Computed values

| Crystal | Symmetry | Case | Theory | Remark | Result |
|---|---|---|---|---|---|
| monoclinic LiNiP2O7 | C2, No. 5 | V_P (q = 0), 33-atom simulation cell, with respect to the elemental phases | r2SCAN+rVV10 | doubtful: it includes the strain energy of another functional's geometry | defect formation enthalpy ΔHf 10.9 eV |
| Al6As3Sb2P | Cm | - | GGA-PBEsol | - | volumetric mass density 3.743 g/cm^3; mean NN distance 2.458 Å; a-axis lattice constant 7.105 Å; cell length b 12.32 Å; lattice constant c 7.104 Å; β (conventional cell) 109.3 degrees |
| C | R-3m | sheet, 2 layers | rev-vdW-DF2 | - | frequency of the lowest Γ-point optical mode (negative values denote imaginary frequencies) -33.63 cm-1 |
| vacancy-ordered double perovskite rubidium hexachloroplatinate | Fm-3m, No. 225 | Se_Cl, with 4.17% selenium | GGA-PBEsol | - | a-axis lattice constant 9.889 Å; average nearest-neighbor distance at the doped site 2.415 Å; per-atom volume change ΔV/V0 0.143 % |